DFT results

formula, system, functional, remark, "log10 of the defect's diffusivity in cm²/s (at 200 °C, Fermi level at the conduction band minimum, with trapping at charge -1)", "log10 of the defect's diffusivity in cm²/s (at 400 °C, Fermi level at the conduction band minimum, with trapping at charge -1)"
interstitial H in a-InGaZnO4 cooled at a rate of 270 K ps⁻¹, "simulation cell of 168 atoms, sample ID 2", HSE06 + transition-state theory with r²SCAN prefactors, "a learned potential made the glass; the activation energy is too high, to judge by measurements", -17.3, -12.5